{"formula": "amorphous form of InGaZnO₄", "case": "H atom (of a hydroxyl; nearest O at 0.989 and 1.70 Å; its O has Zn at 1.99 Å (which has 5 O), Ga at 2.01 Å (5 O), Zn at 2.25 Å (4 O)) at interstitial H (charge +1; as a hydroxyl; nearest metals Ga at 2.5 Å, Zn at 2.5 Å, Zn at 2.7 Å, Ga at 2.7 Å and Ga at 2.8 Å)", "xc": "LAK on r2SCAN geometries", "remark": "such values missed their lab check, which had only other elements; a learned potential made the glass; includes a lasting rearrangement of the glass", "²H QCC (C_Q) [MHz]": 0.214, "EFG tensor asymmetry": 0.04}